Calculations on MoMgNa<sub>2</sub>O<sub>5</sub> [P4/nmm] with DFT-r2SCAN yield a theoretical Mg capacity of the first oxidation plateau of 218 mAh/g and a specific capacity for the first step of reduction by magnesium of 327 mAh/g.